crystal, space group, system, theory, remark, calculated energy gap [eV], measured
BaAuInGe2, I-4m2, -, hybrid DFT (HSE06), -, 0.00, -
In₃BN₂P₂, "P4̄m2, no. 115", (001)-plane biaxial strain: +0.75%, r²SCAN+SOC, -, 0.00, -
TaRhPtCu, "F4̄3m, no. 216", -, DFT (PBEsol), -, 0.00, -
CsLi₂Sb, "R3̄m, no. 166", -, GW (G₀W₀@r²SCAN), -, 1.68, -
Ag₃VTe₄, "P4̄3m, no. 215", -, HISS, -, 1.48, -
CoNiB2, Amm2, at 4 GPa, optB88-vdW, -, 0.00, -
VZr₂TiN₄, "Cmmm, no. 65", lattice parameters set to HfZr₂TiN₄ values, mTASK, doubtful, 0.00, -
SrZnHgAl₂, "Cmcm, no. 63", -, hybrid DFT (HSE06), -, 0.00, -
stannite Cu₂CdGeTe₄, -, -, HSE03, -, 0.51, -
zinc-blende Si₀.₅Ge₀.₅, "F4̄3m, no. 216", -, WC, -, 0.46, "Si0.5Ge0.5 (alloy, amorphous): optical gap 1.45 eV (film, hydrogenated a-Si,Ge:H, about 50 at.% Ge, glow discharge, Tauc plot)"
Ba₅PbSr₂Ta₄O₁₈, "P6̄, no. 174", -, hybrid DFT (HSE06), -, 4.81, -
AlNbO₄, "I4₁md, no. 109", -, hybrid DFT (HSE06), -, 3.66, -
TaGe, "I4₁md, no. 109", -, SCAN, -, 0.00, -
Cs₂S, "Fm3̄m, no. 225", -, DFT (r2SCAN), -, 2.31, -
VRuGe, "P6̄m2, no. 187", -, DFT (r2SCAN), -, 0.00, -
γ-Ge3N4, Fd-3m, +1% uniaxial strain along [001], hybrid DFT (HSE06), -, 3.40, -